Calculated properties

crystal  symmetry  system  theory  ionization potential [eV]
(11-20)-oriented HfTiNi2Si2 surface  R3m  7.9 Å thick film  LDA  4.27
12H polytype of CdI2  P-3m1  two-dimensional structure, 1 ML  LDA  6.15
(11-20)-oriented SrCu2Se2 surface  P-3m1  8.2 Å thick film  rev-vdW-DF2  3.88
(010)-oriented wurtz-stannite Ag2ZnSiS4 surface  -  13.8 Å thick film  HSE  5.92